According to r2SCAN+rVV10, the reaction ZnEt* → Zn* + Et* (further dissociation; following ZnEt2 → ZnEt* + Et*; the grafted Zn is bonded to one O of the surface) on bare ZrO<sub>2</sub>(-111) in the monoclinic phase (1.33 nm² surface cell) (remark: the saddle may be that of another motion) has a R(C-Zr) in the transition-state geometry, new bond of 2.34 angstrom, a R(Zn-O) in the transition-state geometry, new bond of 1.90 angstrom, a TS bond length of the Zn–C bond that is cleaved of 3.20 angstrom and a lower bound on the magnitude of the imaginary frequency at the transition state of 51 1/cm.